Calculated properties

compound  space group  method  E − E(diamond structure) [meV per atom]
hexagonal diamond Si  P6_3/mmc  PET-OMat-S (machine-learned potential)  7.44